r²SCAN gives one K interstitial in porous carbon-doped oxide (SiCOH) with a methyl-to-Si ratio of 2/3 (charge +1, mean over cells' lowest sites) (remark: this method missed its lab check; the glass is a bond-switching model) a distance from K to its nearest atom of 2.76 Å.
r²SCAN predicts that an extra K atom in hydrogenated amorphous carbon (a-C:H) with 36% H (charge 0, mean over cells' lowest sites) (remark: this method missed its lab check; the glass is a bond-switching model; charge or spin leaves the guest in some cells; an electronic state is unsure) has a distance from K to its nearest atom of 2.62 Å.
r²SCAN gives potassium interstitial at the Lomer edge dislocation in Si (space group Fd-3m) (Burgers vector 1/2⟨110⟩, line along ⟨110⟩, glide plane (001), core structure: 5/7 ring, one defect per 15.4 Å of line) (remark: the crystal between the cell's cores is strongly sheared) a distance from K to its nearest atom (in the bulk, charge +1) of 2.59 Å and a Löwdin charge of K (in the bulk, charge +1) of 0.85 e.